DFT results

## GaBP2 (space group R3m)
PET-MAD-S 1.6 (machine-learned potential) results
enthalpy of formation: -0.25 eV atom⁻¹

## Ti2TaCu6Pt3 (space group Pmm2, No. 25)
AM05 results
remark: doubtful: it includes the strain energy of another functional's geometry
enthalpy of formation: -0.16 eV atom⁻¹